r²SCAN shifted to the HSE06 gap predicts that Na3Ca2SbO6 (space group Fddd) has a long-wavelength refractive index of 1.75, an ε∞ of 3.05, a real refractive index (589 nm) of 1.77, a long-wavelength birefringence of 0.018, a refractive-index anisotropy at 589 nm of 0.019 and an Abbe coefficient of 40.